SiC (carborundum) in P6$_3$mc, arsenic occupying the silicon site at a single Shockley fault with (3,1) stacking on the (0001) plane, 4H polytype, Zhdanov notation read towards the Si face, charge state +1
functional: HSE06 on r2SCAN geometries (VASP)
remark: not checked against measurements; uncertain by about 0.005 eV from the potential step across the fault
segregation energy (on the site nearest the fault plane, negative if bound, from the bulk's hexagonal site, from the side of the polar fault on which the guest's energy is lower): 0.025 eV
segregation energy (on the lowest site near the fault, negative if bound, from the bulk's hexagonal site, from the side of the polar fault on which the guest's energy is lower): -0.003 eV